First-principles data

formula, space group, case, theory, remark, defect formation enthalpy ΔH_f [eV]
In4Ga3P2As5, #160, "neutral point defect As_P (site 1 of 2), vs. pure elements, 42 atoms/cell", r2SCAN+D3(BJ), doubtful: it includes the strain energy of another functional's geometry, -0.14